Computed values

Task: estimate the HSE06 result for KBS2O8 (P1).
Answer: theoretical band gap 8.36 eV

Task: estimate the HSE06 result for CaSn2Cl6 (Amm2).
Answer: theoretical least direct gap 3.82 eV

Task: estimate the r2SCAN result for NaReO3 (No. 167).
Answer: density 7.62 g/cm³, energy above competing phases 18 meV/atom, cohesive energy 5.28 eV/atom and states at Fermi level 0.28 per eV per atom

Q: What does HSEsol give for NaZnAlSb2 (No. 119)?
A: The theoretical least direct gap is 0.11 eV and the density is 4.53 g/cm³.

Task: estimate the PBE result for Lu2HfO5 (C2/c).
Answer: formation energy -3.47 eV per atom

Q: What does r2SCAN give for RhNb3S6 (No. 182)?
A: The shear modulus is 74 GPa and the Young's modulus is 179 GPa.

Q: What does r2SCAN give for IrAsP (P21/c) (gap: HSE06, wavelength: 589, thickness: 500)?
A: The theoretical Kane energy of the transition across the least direct gap is 0.39 eV.

Task: estimate the PBE result for La2MgAs2I2 (R-3m).
Answer: volume 35.0 Å³ per atom

Q: What does r2SCAN give for rubidium manganese bromide (RbMnBr3) (No. 194)?
A: The theoretical least direct gap is 3.26 eV.

Q: What does r2SCAN give for manganese metagermanate (MnGeO3) (No. 15)?
A: The density is 4.93 g/cm³, the energy above competing phases is -8 meV/atom and the cohesive energy is 5.02 eV/atom.
Experiment gives MnGeO3 (orthopyroxene, Pbca) a density of 4.777 g/cm³ (calculated from lattice constants, X-ray diffraction).

Q: What does r2SCAN give for ScGeBO5 (No. 15)?
A: The formation energy is -2.67 eV per atom.

Task: estimate the HSE06 result for beryllium imide (BeNH) (No. 129).
Answer: theoretical least direct gap 5.21 eV and density 1.70 g/cm³

Task: estimate the PBE result for La3V2N7 (No. 139).
Answer: largest atomic moment 0.40 μB, magnetisation 0.00 T, size of the spin polarisation at Fermi level 0.0 % and lead of parallel spins over the best other order -4 meV per magnetic atom

Task: estimate the the learned potential PET-MAD, at its own relaxed structure and not DFT's result for Sr2Ti2Cu15 (R-3m).
Answer: volume in a learned potential, at its own relaxed structure 14.65 Å³ per atom, formation energy in a learned potential, at its own relaxed structures -0.016 eV per atom and energy above rivals in a learned potential, at its own relaxed structures 68 meV per atom

Q: What does r2SCAN give for LaTcO2N (No. 62)?
A: The net magnetic moment is 0.00 μB per atom.

Q: What does PBE give for MgTe (P42/mnm)?
A: The density is 3.50 g/cm³, the energy above competing phases is 27 meV/atom and the cohesive energy is 2.81 eV/atom.
Experimentally, MgTe (phase not stated) has a cohesive energy of 2.96 eV per atom (heats of formation). Experimentally, MgTe (wurtzite, P63mc) has a density of 3.85 g/cm³.